Compound  System  Theory  Remark  Electronic reaction energy [eV]  Reaction free energy with each gas at 1 bar (200 °C) [eV]  Reaction free energy with each gas at 1 bar (300 °C) [eV]  Reaction free energy with each gas at 1 bar (400 °C) [eV]
the reaction 4 Zn(C2H5)2(g) + MoI4(g) → Mo(s) + 4 Zn(C2H5)I(g) + 4 C2H4(g) + 2 H2(g)  -  optB88-vdW//rev-vdW-DF2  this method missed its lab check, putting depositions too far uphill  -0.20  -3.96  -4.62  -5.28
reaction Ru(Me-amd)2(CO)2(g) + 4 O2(g) → Ru(s) + 4 CO2(g) + 4 HCN(g) + 2 CO(g) + 7 H2(g)  Me-amd: N,N'-dimethylacetamidinate  r2SCAN+rVV10//rev-vdW-DF2  this method missed its lab check, putting depositions too far uphill  -5.01  -14.33  -15.91  -17.50
reaction Rh(C2H4)2Cp(g) + 1/2 H2(g) → Rh(s) + CpH(g) + 2 C2H4(g)  -  rev-vdW-DF2  this method missed its lab check, putting depositions too far uphill  0.31  -0.92  -1.16  -1.40